Calculated properties

Crystal; System; Functional; Remark; Result
vacancy-compensated Li-doped HfO₂ in the antipolar Pbca structure, 6.25% Li on cation sites, 4.69% V_O on O sites; unstressed, disorder represented by a single Hf₃₀Li₂O₆₁ quasirandom cell; r2SCAN+rVV10; -; "mean Bader charge on Li atoms 0.91 e; mean Bader charge on Hf atoms 2.72 e; mean Bader charge on O atoms -1.37 e"
polar orthorhombic (Pca21) Hf0.5Zr0.5O2 with Li on 6.25% of the cation sites and compensating vacancies on 4.69% of the O sites; stress-free, one quasi-random Hf15Zr15Li2O61 cell; r2SCAN+rVV10; the polar phase is strongly distorted; "mean Bader charge on Li atoms 0.91 e; mean Bader charge on Hf atoms 2.72 e; mean Bader charge on Zr atoms 2.69 e; mean Bader charge on O atoms -1.36 e"